Simulation summary

Formula, Case, Functional, Remark, Result
interstitial-type Cu defect near the boundary of a SiO2 layer on Si3N4, "0.5 Å into the amorphous SiO2 from interface 2, bonded to 2 N + 2 O at charge +2, bonded to 1 N + 1 O + 2 Si at charge -1", HSE06, one site in one model, "net spin magnetic moment in charge state 0 1 Bohr magnetons; shortest bond length of the Cu atom, to O, charge state 0 1.956 angstrom; net atomic charge on the Cu atom from IAO population analysis, charge state 0 0.81 e; largest atomic Hirshfeld spin population, on Cu, charge state 0 0.35 Bohr magnetons"
interstitial O near the interface of Al2O3 on cation-terminated In0.5Ga0.5As(001), "6.0 Å into the In0.5Ga0.5As from interface 2, the lower cation-terminated (001) face of In0.5Ga0.5As against Al2O3, bonded to 1 As + 1 Ga + 1 In at charge +2, bonded to 2 Ga + 2 In at charge -2", HSE06, one site in one model; its depth differs with its charge, "net spin magnetic moment in charge state +1 1 Bohr magnetons; shortest bond length of the O atom, to As, charge state +1 1.800 angstrom; net atomic charge on the O atom from IAO population analysis, charge state +1 -0.75 e; largest atomic Hirshfeld spin population, on As, charge state +1 0.66 Bohr magnetons"
"one S atom on free-standing monolayer 1H-MoS2 with two S vacancies, one in each face and as close as they can be", at the transition state for permeation, r2SCAN+rVV10, bonds of the sheet break open; changing places with one of the sheet's atoms may be far easier, magnetic moment from the integrated net spin density 2 Bohr magnetons
P on C's site with added H near the interface of SiO2 on 4H-SiC(11-20), 2.1 Å into the 4H-SiC from interface 1, HSE06, one site in one model, net spin magnetic moment in charge state +2 0.00 Bohr magnetons
an O vacancy with added N near the interface of amorphous HfO2 on amorphous SiO2 (model 2), 1.0 Å into the amorphous HfO2 from interface 1, HSE06, one site in one model, "net spin magnetic moment in charge state -1 0.00 Bohr magnetons; shortest bond length of the N atom, to Hf, charge state -1 2.008 angstrom; net atomic charge on the N atom from IAO population analysis, charge state -1 -0.86 e"
oxygen vacancy near the interface of (110)-oriented GaAs with HfO2, "located 4.2 Å into the amorphous HfO2 film from interface 1, the upper (110) GaAs surface, bonded to 4 Hf atoms", HSE06, one site in one model, "net spin magnetic moment in charge state -1 1 Bohr magnetons; minimum Hf–Hf distance across the vacancy (q = -1) 3.20 angstrom; largest atomic Hirshfeld spin population, on Hf, charge state -1 0.30 Bohr magnetons"
Si dangling bond (backed by two Si and one Ge) with added NH2 near the interface of HfO2/SiO2 on Si0.75Ge0.25(001) strained to Si, "0.5 Å deep in Si0.75Ge0.25, from interface 1 at its top (001) face bordering SiO2", HSE06, one site in one model; its depth differs with its charge, net spin magnetic moment in charge state 0 0.00 Bohr magnetons
Se-substituted N dangling bond (three Ga back-bonds) near the Al2O3/Al0.25Ga0.75N(0001) interface, "in the Al0.25Ga0.75N, 1.2 Å away from interface 2 with Al2O3, nitrogen face (000-1)", HSE06, one site in one model, "net spin magnetic moment in charge state 0 0.00 Bohr magnetons; shortest bond length of the Se atom, to Ga, charge state 0 2.370 angstrom; net atomic charge on the Se atom from IAO population analysis, charge state 0 -0.06 e"
gallium on the hafnium site near the interface of a-HfO2 on a-In3GaZn2O8, "d = 5.8 Å from interface 2 into a-HfO2, local coordination 6 × O", HSE06, one site in one model, "net spin magnetic moment in charge state +1 0.00 Bohr magnetons; shortest bond length of the Ga atom, to O, charge state +1 1.873 angstrom; net atomic charge on the Ga atom from IAO population analysis, charge state +1 1.04 e"
C on N's site with added H near the interface of Al2O3 on GaN(0001), "in the GaN, 1.5 Å away from interface 1 with Al2O3, gallium face (0001)", HSE06, one site in one model; its depth differs with its charge, net spin magnetic moment in charge state 0 0.00 Bohr magnetons
interstitial H near the interface of GeO2 on Ge(111), "5.8 Å into the amorphous GeO2 from interface 1, bonded to 1 O at charge +1, bonded to 1 O at charge -1", HSE06, one site in one model; its depth differs with its charge, "net spin magnetic moment in charge state +1 0.00 Bohr magnetons; shortest bond length of the H atom, to O, charge state +1 1.017 angstrom; net atomic charge on the H atom from IAO population analysis, charge state +1 0.40 e"
"an extra Sn atom in hydrogenated amorphous silicon, with 10% H", "charge 0, mean over cells", r2SCAN, a learned potential made the glass; a saddle is unconfirmed, saddle-point net spin moment for migration 0.0 Bohr magnetons; nearest-neighbour distance of Sn at the migration saddle point 2.53 angstrom; host strain energy at the saddle point of the hop 2.49 eV